Q: What does EAM (force field) give for Co5Pt2Pd in R3m?
A: The arithmetic mean of the Voigt and Reuss shear moduli is 61.08 GPa, the E$_{VRH}$ is 165.9 GPa, the C$_{11}$ is 302.1 GPa, the C$_{12}$ is 158.6 GPa, the C$_{13}$ is 133.9 GPa and the C$_{33}$ is 298.0 GPa.

Task: estimate the HSE12 result for a (101)-oriented surface of CuAg$_9$ in No. 83 (10.1 Å thick layer) (remark: doubtful: the k-mesh, or the interpolation on it, may be too coarse).
Answer: mean density of states in a window of roughly ±0.2 eV centred on E$_F$ 0.211 states/eV per atom

Task: estimate the r²SCAN+D3(BJ)-ATM result for a (110)-oriented surface of ZnRh$_2$Ge in No. 225 (8.4 Å thick layer).
Answer: γ$_{surf}$ 1.5 J/m2

Q: What does PBE0 give for InZnLaMg in No. 216?
A: The computed VBM–CBM gap is 0.6 eV.

Q: What does PBEsol give for a (10$\bar{1}$1)-oriented surface of Cu$_3$Si$_2$ in No. 166 (9.3 Å thick layer)?
A: The workfunction is 4.6 eV.

Task: estimate the HSE06 result for Au$_{10}$VNb in No. 12 (remark: not the ground state; doubtful: the cells may be in different spin or electronic states, so their differences needn't come from the stated change).
Answer: alloy formation enthalpy from the Cmmm parent compounds NbAu$_5$ and VAu$_5$ -14.79 meV atom⁻¹

Task: estimate the r2SCAN result for $\mathrm{Ni_{Pt}}$ in AgPt$_4$La in No. 216 (1 of 16 replaced).
Answer: lattice parameter along the a axis 7.607 Å, average bond length at the dopant site (6 nearest neighbors) 2.602 Å and relative variation of the volume per atom -1.185 %

Q: What does r2SCAN give for a (001)-oriented surface of Zr$_2$O in No. 58 (9.6 Å thick layer)?
A: The mean density of states in a window of roughly ±0.2 eV centred on E$_F$ is 0.736 states/eV per atom.